First-principles data

BiSbTe$_3$, 2D sheet, +4% uniaxial strain along the shortest lattice vector; DFT-PBEsol; in-plane transverse strain: -1.084 %
GeMg$_3$O$_4$ (R$\bar{3}$m, no. 166); SevenNet-0 (machine-learned potential); C11: 271.4 GPa; C12: 117.2 GPa; C13: 110.6 GPa; C33: 359.8 GPa; C44: 1.66 GPa
CsLiZrF$_6$ (P312, no. 149), biaxially strained by -3% in the (0001) plane; GW (G₀W₀@r2SCAN); calculated smallest valence-to-conduction band gap at the same k-point: 10.71 eV
Ir6Zn3Al2Ga (Cmmm); DFT-r2SCAN; a: 4.238 Å; cell parameter along the b axis: 12.72 Å; lattice constant c: 6.012 Å; D$_{calc}$: 15.10 g/cm^3; nearest-neighbor distance averaged over all atoms: 2.583 Å
TiWPt2Al4 (Pmm2), -1% biaxial strain in the (001) plane; EAM (force field) (remark: doubtful: it relaxed to a cell whose proportions differ from the given one's by over 8%); E$_{strained}$ − E$_{unstrained}$: 1.252 meV per atom; mean biaxial stress (tension positive): -1.224 GPa
Rb$_3$FeH$_6$ (Fm$\bar{3}$m, no. 225); DFT (LDA); atomic volume: 14.5 Å³ per atom
ordered Ba$_{0.25}$Sr$_{0.75}$O (Cmmm, no. 65); r2SCAN+rVV10; calculated smallest valence-to-conduction band gap at the same k-point: 3.137 eV
Ru$_3$Mo$_3$Ni$_2$ (P4mm, no. 99), with the lattice vectors of W$_3$Mo$_3$Ni$_2$; DFT-r2SCAN; bulk modulus: 195 GPa
C$_4$H$_{11}$NO$_2$S (Pmn2$_1$, no. 31); rVV10; E$_f$: -0.39 eV per atom
Pb4Al6O12Te (I-43m); DFT-PBEsol (remark: doubtful); direction-averaged hole mass m$_h$ (harmonic mean): 2.202 m₀
Hf$_3$VS$_8$ (R$\bar{3}$m, no. 166); PBEsol+DMFT; calculated bandgap: 0.00 eV
CsCrSO6 (P312); PET-OMat-S (machine-learned potential); Voigt–Reuss–Hill shear modulus: 21.36 GPa; Hill-averaged Young's modulus: 57.19 GPa; C11: 150.4 GPa; C12: 95.34 GPa; C13: 16.21 GPa; C33: 63.97 GPa